Calculated properties

Q: What does DFT-PBEsol give for zinc blende AlN with Hf on 4.17% of the cation sites and C on 4.17% of the anion sites (stress-free, one quasi-random Al46Hf2C2N46 cell) (remark: not checked against measurements)?
A: The lattice constant a is 4.408 Å.

Task: estimate the LAK on r2SCAN geometries result for a Zn atom (neighbours O at 1.87, 1.95, 1.97 and 2.12 Å; nearest metal Zn at 2.87 Å; 4.55 Å from the defect) at interstitial H (charge 0; as H on metal; nearest metals In at 1.9 Å, Ga at 2.5 Å, In at 3.0 Å, Zn at 3.2 Å and In at 3.3 Å) in non-crystalline In–Ga–Zn oxide with [In]:[Ga]:[Zn] = 2:1:1 (remark: a learned potential made the glass; the structure isn't a minimum in HSE06; this form is never the stable one in HSE06).
Answer: net s spin on the atom (in its PAW sphere) -0.001 electrons, net p spin on the atom (in its PAW sphere) 0.001 electrons and net d spin on the atom (in its PAW sphere) 0.010 electrons